Simulation summary

r²SCAN+rVV10 run on O vacancy near the interface between amorphous Al2O3 and monolayer WSe2, Al2O3 on top, 5.8 Å into the amorphous Al2O3 from interface 1, total charge +1, reaction: H in the O vacancy → the vacancy + H on a nearby anion (remark: one path at one site in one model; not checked against measurements) finished: ETS − EIS = 2.88 eV, activation energy of the reverse reaction = 0.05 eV, EFS − EIS = 2.83 eV
PBEsol on rescaled r²SCAN geometries run on Ti5Si3 (P6_3/mcm), bound C–vacancy pair, with the vacancy on the Ti site,, lowest of the inequivalent Ti sites, C coordinated by 5 Ti, vacancy formation included, C from CH4 releasing H2, removed Ti referenced to the pure element (remark: not checked against measurements; a site further from the vacancy may bind it more) finished: E_sol (no ZPE) = 3.81 eV, dissolution energy with r2SCAN zero-point correction = 3.25 eV
r²SCAN+rVV10 run on amorphous GeSe2 network, reaction Ge-Se + HF → Ge-F + H-Se of one molecule with one Ge-Se bond, one 2.38 Å bond taken as typical, in a 80° Ge–Se–Ge linkage with 4 Se on the attacked Ge and 2 Ge on the leaving-group Se, reactant state with the molecule nearby (remark: a learned potential made the glass) finished: q_Bader(attacked Ge) = 0.99 e, partial charge (Bader) on the leaving Se = -0.53 e, partial charge (Bader) on the molecule's F = -0.80 e, atoms-in-molecules (AIM) net charge of the transferred hydrogen = 0.70 e
RPBE//rev-vdW-DF2 run on elementary step *Al(N(CH3)3) → *Al + *N(CH3)3 over Pt(111) (remark: this method puts whole depositions too far uphill) finished: reaction energy E_rxn, non-interacting separate adsorbates = 1.21 eV
DFT-HSE06 run on a Ga vacancy near the interface of SiO2 on the polar faces of Al0.25Ga0.75N, 0.8 Å into the Al0.25Ga0.75N from interface 1, the metal face, (0001), of Al0.25Ga0.75N against SiO2, at a site bonded to 3 N + 1 O, Fermi level at the VBM of Al0.25Ga0.75N, against α-Ga (remark: one site in one model; the defect moves or rebonds away from this site; includes a wider rearrangement of the stack; not converged with the cell's size; a hybrid's energy for a metal is a doubtful reference; not checked against measurements) finished: E^f (q = +4) = 0.74 eV, E^f (q = +3) = 0.46 eV
rev-vdW-DF2 on r²SCAN+rVV10 geometries run on amorphous SiOCN containing 11 atomic percent hydrogen (modeled as Si40O40N18C10H14), reaction Si-O + HCl → Si-Cl + H-O of one molecule with one Si-O bond, for one representative 1.6 Å Si–O bond, attacked Si coordinated by 4 O, leaving O by 2 Si, Si–O–Si angle 142° (remark: the same calculation in r2SCAN+rVV10 missed its lab check on reaction energies; the glass is a bond-switching model; the attacked bond doesn't fully break) finished: ΔEr with respect to the isolated gas molecule and the empty glass host (exothermic if < 0) = 1.45 eV
ωB97X-D3(BJ) run on gas-phase protolysis WH(NH2)Cp2 + NH3 → W(NH2)2Cp2 + H2 finished: reaction entropy change ΔS at 298 K and a pressure of 1 bar = -44.4 J/(mol K), change in zero-point energy on reaction = -15.1 kJ/mol
r²SCAN+rVV10 run on supported In_6 cluster on bare RuO2(110), most favorable adsorption geometry found, cluster unreacted with the surface (remark: this method missed its lab check; a larger cell may hold a lower, longer shape; the slab's magnetism may be an artefact) finished: −E_form per atom of the adsorbed cluster, relative to isolated adatoms (positive = stable) = -0.18 eV, detachment energy of one atom to an isolated adatom = -0.36 eV, per-atom atomization energy of the supported cluster, to free atoms and the bare surface = 3.11 eV, reaction energy for dissociation into adsorbed fragments of 4 and 2 atoms = -0.16 eV
transition-state theory on r²SCAN+rVV10 run on amorphous Ta2O5 with 4.7 OH per nm², reaction O-TaCl4* + H2O → O-TaCl3(OH)* + HCl (co-reactant's ligand exchange; following O-H* + TaCl5 → O-TaCl4* + HCl; the grafted Ta is bonded to one O of the surface; one surface proton has also moved), 1.27 nm² cell (remark: this method missed its lab check on barriers; one patch of a glass that a learned potential made; the barrier may be largely the molecule's release from another site; the products lie above the transition state; the reference surface relaxed to a lower form) finished: base-10 logarithm of the forward reaction rate constant (s⁻¹) from the adsorbed complex at 400 °C = 5.3
DD-PBE0 on HSE06 geometries run on wurtzite GaN (P6_3mc), Zn at the Ga position neighboring Al at the Ga position, charge state 0, total spin 1/2, approximate point group C1 finished: spin population summed over all Al atoms = 0.00 electrons, spin population summed over all Ga atoms = -0.02 electrons, spin population summed over all N atoms = 0.99 electrons, spin population summed over all Zn atoms = 0.04 electrons
PBEsol ΔSCF on r²SCAN+rVV10 geometries run on hydroxylated anatase TiO2(001), with 4.7 terminal OH per nm², surface O atom (bonded to H and Ti, and to Mo of the adsorbate; 0.4 Å above the adsorbate-free surface's top heavy atom) beside the adsorbed product of the step O-H* + MoO2Cl2 → O-MoO2Cl* + HCl, coverage 0.78 per nm² (remark: its lab check passed, but had no case like this; the real surface's full reconstruction is left out; the product may have lower forms) finished: binding energy Eb of the oxygen 1s level with respect to the vacuum level of the surface without adsorbates (calibrated to one measured line) = 537.48 eV, oxygen 1s core-electron binding energy shift (ΔCEBE) from the same level in the substrate = 1.79 eV
harmonic transition-state theory on rev-vdW-DF2 run on Al(CH3)3I* + Cu* → Al(CH3)2I* + Cu(CH3)* on η2-CuAl(001) (axes b < c < a) with mixed Al/Cu termination (remark: this method missed its lab check on barriers; the barrier may be too low, as DFT didn't follow the whole path) finished: log10 k_fwd (s⁻¹ per site, unit coverages) at 200 °C = 8.9, log10 k_fwd (s⁻¹ per site, unit coverages) at 300 °C = 9.7, log10 k_fwd (s⁻¹ per site, unit coverages) at 400 °C = 10.2, log₁₀(k_−1/s⁻¹), reverse step, per site with θ = 1 for each reacting adsorbate, T = 300 °C = 2.5
r²SCAN molecular dynamics run on InGaZnO4, O PKA, Ga/Zn-ordered layered cell with b shortest and c longest, coordinated by 1 Ga and 3 In, 182-atom cell, 0 K, kick direction [-0.05 1 0.05], 39° off the closest bond direction, missing the O atom 3.3 Å downrange by 0.5 Å, one MD trajectory at 15.7 eV recoil energy (remark: may be off, as a trajectory didn't conserve energy well) finished: instantaneous KE of the primary recoil (t = 314.46 fs) = 0.01 eV
DFT-HSE06 run on molybdenite (MoS2) (P6_3/mmc), Mo vacancy defect neighboring P at the S position, 2H polytype, at the measured lattice, charge -3, C1 but nearly Cs symmetry, local vibrational mode: the 2nd highest of 2, in a phonon gap (remark: its lab check passed, but had no case like this; the structure may be metastable in r2SCAN) finished: ω_harm = 280 cm^-1
PBEsol ΔSCF on r²SCAN+rVV10 geometries run on clean wurtzite ZnO(10-10), C atom (in CH3; bonded to 3 H, and to Zn of the surface) of the adsorbed product of the step AlMe2(OiPr) → AlMe(OiPr)* + Me*, adsorbed at a surface density of 0.75 × 10¹⁴ per cm² (remark: not checked against measurements; the product may have lower forms) finished: C 1s binding energy shift relative to C bonded to 3 H and Al in gas-phase AlMe2(OiPr) = -1.67 eV
transition-state theory with Eckart tunneling on r²SCAN-D4//ωB97X-D3(BJ) run on the gas-phase protolysis Pt(CH2CHCH2)2 + CH3SH → Pt(CH2CHCH2)(CH3S) + CH3CHCH2 (remark: the same calculation in ωB97M-V missed its lab check on rates) finished: log10(k∞/cm³ molecule⁻¹ s⁻¹) at 100 °C = -12.2, log10(k∞/cm³ molecule⁻¹ s⁻¹) at 200 °C = -12.7, log10(k∞/cm³ molecule⁻¹ s⁻¹) at 300 °C = -12.9, log10(k∞/cm³ molecule⁻¹ s⁻¹) at 400 °C = -13.1
r²SCAN+rVV10 run on amorphous CaMgSi2O6, one H2 molecule, at one cell's lowest site, centred 2.56 Å from the nearest atom of the undisturbed glass, closest contact H to O 2.37 Å, at rest (remark: a learned potential made the glass) finished: ω_harm of the guest (highest mode, fixed host) = 4320 cm^-1, 2nd highest harmonic vibrational wavenumber of the guest in the rigid glass = 610 cm^-1, 3rd highest harmonic frequency from the guest-only partial Hessian = 490 cm^-1, harmonic wavenumber ν̃ of the 4th highest guest mode in a rigid glass matrix = 430 cm^-1, harmonic wavenumber ν̃ of the 5th highest guest mode in a rigid glass matrix = 380 cm^-1, harmonic wavenumber ν̃ of the 6th highest guest mode in a rigid glass matrix = 280 cm^-1
r²SCAN + T-matrix and Boltzmann transport run on zinc-blende BP (F-43m), Na on B's site, charge +1, 1 unpaired electron, Na relaxed off the site, no free-carrier scattering, 1e20 defects/cm³ (remark: this method missed its lab check on dopants that give free carriers; leaves out scattering by the defect's spin or reorientation; rough, as its spin state depends on the k-points; rough, as an atom is too loosely held to be harmonic; its structure depends on the supercell's size) finished: lattice thermal conductivity κL at 200 K = 156 W/(m K), lattice thermal conductivity κL at 400 K = 103 W/(m K), lattice thermal conductivity κL at 600 K = 79.9 W/(m K)
r²SCAN+rVV10 run on (110) face of zinc-blende ZnS covered with one H2S per outermost zinc atom, with one in three molecules dissociated into SH and H, gain peak (mostly the S-H stretch of weakly hydrogen-bonded SH bonded to three Zn) in the infrared difference spectrum (after less before, reacting groups only, field normal to the surface, 20 cm-1 line width) of the step S-H* + HfCl4 → S-HfCl3* + HCl, 1.2 nm² per periodic cell (remark: not checked against measurements; the product may have lower forms) finished: gain in integrated IR intensity per cell, taken as that of one line of matching height = 18 km/mol
DFT (LDA) run on layered Y-doped Pca2₁ HfO2, Y on 12.5% of cation sites filling adjacent cation planes ⊥ b in turn, with compensating vacancies on 3.12% of O sites, stress-free Hf28Y4O62 cell, monodomain, 1 = long axis, 3 = polarization direction with fluorite as the nonpolar reference (remark: not checked against measurements) finished: d33 = -2.0 pm/V, d31 = -0.1 pm/V, d32 = -2.4 pm/V, d15 = 1.5 pm/V, d24 = 7.3 pm/V, d33,f of a substrate-clamped film along the c axis = -2.84 pm/V
harmonic transition-state theory on optB88-vdW//rev-vdW-DF2 run on surface reaction H2(a) → 2 H(a) on molybdenum (321) precovered with 1.8 ethylbenzene (PhEt) molecules per square nanometre, 1.67 nm² cell, PhEt: ethylbenzene (remark: the same calculation in rev-vdW-DF2 missed its lab check on clean surfaces' barriers) finished: log₁₀(k_−1/s⁻¹), reverse step, per site with θ = 1 for each reacting adsorbate, T = 300 °C = 2.6, log10 of the probability of reaction per impinging gas molecule at 300 °C, provided the layer does not block it = -0.1
RPBE//rev-vdW-DF2 run on the reaction RhCl(CO)2* → RhCl(CO)* + CO* on Al/Rh-terminated RhAl(110) precovered with 15.8 Rh per nm², 1.01 nm² cell (remark: the surface itself rearranges) finished: forward activation barrier from the adsorbed reactant = 0.21 eV, energy of the activated complex relative to the reactant in the gas phase = -2.27 eV
HSE06 ΔSCF on r²SCAN geometries run on amorphous phase of In-Ga-Zn-O with 2:3:1 cation stoichiometry, O atom (neighbours Zn at 1.95 Å (which has 5 O), In at 2.10 Å (6 O), In at 2.22 Å (5 O), In at 2.35 Å (6 O); 2.48 Å from the defect) at interstitial H (charge -1; as H on metal; nearest metals In at 1.9 Å, In at 2.0 Å, Ga at 3.0 Å, Ga at 3.2 Å and In at 3.4 Å) (remark: not checked against measurements; a learned potential made the glass; the structure isn't a minimum in HSE06; usually not the lowest form at this charge; without the cell's charged background, about 0.2 eV higher per unit of positive charge) finished: O 1s core-level binding energy shift relative to the O average in the defect-free film = -0.53 eV
DFT-r2SCAN run on manganese substituted for aluminum at the coincidence interface of RuAl(110) and oxygen-terminated alpha-quartz SiO2(0001), solute at its lowest-energy site, one per 1.26 nm², with SiO2 strained 1.1% and -1% to fit a 10:6 surface-cell match at 0° rotation (remark: an idealized interface, with no sites tried inside the SiO2; the partner has distorted; the host has moments that may be an artifact; the interface was relaxed in a higher electronic state) finished: shortest Mn-O distance from the solute = 2.13 angstrom, shortest Mn-Ru distance from the solute = 2.60 angstrom, shortest Mn-Al distance from the solute = 2.88 angstrom, Bader charge of the Mn solute = 1.04 e, Hirshfeld magnetic moment of the Mn solute = 4.13 Bohr magnetons, Voronoi volume VV of solute Mn = 16.4 Å³